[r2SCAN+rVV10] Si(001)-(2×1) surface covered with adsorbed hydrogen, band of the Si-H stretch of SiH bonded to B and two Si (one mode per cell) at the reacting site after the step BH3(g) + H* → BH2* + H2(g) (at a surface Si atom), 2.4 nm² surface cell (remark: not checked against measurements; this method's intensities are noisy on Si and Ge, and weak ones by twofold or more; the product may have lower forms): absolute IR intensity A per cell (E-field perpendicular to the surface) = 9.0 km/mol
[DFT-PBEsol] a-SiO2 surface at a coverage of 4.1 OH/nm², band of the bend of OH bonded to Si (mixed with the Si-O stretch of OH bonded to Si; motion of the slab's own bonds; the lower in wavenumber of 2 such; one mode per cell) at the reacting site before the step O-H* + SiH2I2 → O-SiH2I* + HI, 1.5 nm² surface cell (remark: not checked against measurements; one small patch, and a learned potential made the glass; less sure, as it couples to atoms that were held; rough, from few k-points): infrared band strength per cell, summed over the two in-plane axes = 380 km/mol